Simulation summary

- monoclinic HfO2 [P21/c], complex formed by zirconium at the hafnium position and yttrium at the hafnium position, charge +1, spin 1, about C1 symmetry, nucleus: O with 3 Hf at 2.06 to 2.16 Å, 2.6 Å from the atom with the most spin: HSE atomic p spin population ρp (PAW sphere) 0.081 electrons
- alpha-Al2O3 [R-3c], complex formed by hydrogen in an interstitial position and zirconium at the aluminum position, charge +1, spin 1/2, about C1 symmetry, nucleus: O with 4 Al at 1.88 to 2.00 Å and 1 H at 2.12 Å, 2.12 Å from the atom with the most spin: HSE (remark: this charge is never the stable one) atomic p spin population ρp (PAW sphere) 0.027 electrons
- monoclinic ZrO2 [P21/c], complex formed by silicon at the zirconium position and magnesium at the zirconium position, charge -1, spin 1/2, about C1 symmetry, nucleus: O with 3 Zr at 2.09 to 2.17 Å, 2.71 Å from the atom with the most spin: HSE (remark: this charge is never the stable one) atomic p spin population ρp (PAW sphere) 0.032 electrons